DFT results

formula  space group  functional  remark  top zone-centre optical mode [cm-1]
La<sub>4</sub>CSe<sub>3</sub>  P2/c  DFT-PBEsol  without LO-TO splitting  297